DFT results

At the rev-vdW-DF2 level, the reaction Rh(C2H4)2(acac)* → Rh(C2H4)2* + acac* on Rh(111) precovered with 5.7 NH per nm² (1.57 nm² cell, acac: acetylacetonate) (remark: this method missed its lab check on clean surfaces' barriers; the barrier may be far too high, as the path may not begin at the reactant's lowest pose; any barrier to entering the layer is left out) shows an apparent activation energy relative to the gas-phase reactant of -0.18 eV. According to RPBE//rev-vdW-DF2, the reaction HCOOH* → HCO* + OH* on Mo(321) precovered with 1.8 acac per nm² (1.67 nm² cell, acac: acetylacetonate) (remark: the layer has a lower arrangement that the search missed; any barrier to entering the layer is left out) has an apparent activation energy relative to the gas-phase reactant of -0.35 eV.